First-principles data

[r2SCAN shifted to the HSE06 gap + SOC] CsLiZnPo2 (#119): zero-frequency electronic refractive index = 2.76, ε_∞ = 7.62, 589 nm refractive index = 3.10, optical birefringence (λ → ∞) = 0.097, refractive-index anisotropy at 589 nm = 0.359, direct optical absorption onset E_onset at 1 μm⁻¹ = 0.93 eV
[r2SCAN+rVV10 shifted to the HSE06 gap] KBaHgAs (#216): zero-frequency electronic refractive index = 3.72, ε_∞ = 13.8, 589 nm refractive index = 3.62, direct optical absorption onset E_onset at 1 μm⁻¹ = 1.55 eV, theoretical energy difference ΔE (absorption onset minus band gap) = 0.44 eV, direct optical absorption onset E_onset at 10 μm⁻¹ = 1.55 eV
[r2SCAN+rVV10 shifted to the HSE06 gap] Tl2AgAlCl6 (#164): zero-frequency electronic refractive index = 1.91, ε_∞ = 3.64, 589 nm refractive index = 1.95, optical birefringence (λ → ∞) = 0.013, refractive-index anisotropy at 589 nm = 0.015, V-number = 30
[r2SCAN shifted to the HSE06 gap] ScTaO4 (#30): zero-frequency electronic refractive index = 2.10, ε_∞ = 4.40, 589 nm refractive index = 2.14, optical birefringence (λ → ∞) = 0.095, refractive-index anisotropy at 589 nm = 0.102, V-number = 35